1. rhombohedral HfWC2 [R-3m], +2% uniaxial strain along [1-100]: DFT-LDA computed band gap Eg 0.00 eV
2. orthorhombic ordered Ge0.5Si0.5ZrO4 [Cmm2]: HSEsol computed Eg^dir 4.068 eV
3. orthorhombic ordered Hf0.25Zr0.5Ti0.25Si2 [Amm2]: PW91 computed band gap Eg 0.00 eV
4. orthorhombic ordered W0.25Mo0.75Te2 [Pmm2], -1% biaxial strain in the (010) plane: HSE06@PBE computed Eg^dir 1.230 eV